When half-Heusler MgCuSb is calculated with phonons alone in r2SCAN, at 300 K, the r2SCAN electron mean free path at 300 K is 27.4 nm.
We ran HSE06 on BeGa2O4 in Pnma and found that its theoretical bandgap energy is 4.75 eV.